triclinic C7H8O2S (P-1, No. 2) | LDA (remark: doubtful: it includes the strain energy of another functional's geometry) | formation energy -0.3 eV/atom
orthorhombic Ga4AlB3As8 (Pmm2, No. 25) | PET-OMat-S (machine-learned potential) | formation energy -0.1 eV/atom